First-principles data

compound, symmetry, theory, remark, formation energy [eV/atom], experiment
PbHg5S2Te4, P3m1, vdW-DF3-opt1, doubtful: it includes the strain energy of another functional's geometry, -0.07, -
Na2O, P4_2/mnm, RPA@r²SCAN, -, -1.38, "Na2O (α, cubic): formation enthalpy = -418 kJ/mol (298 K)"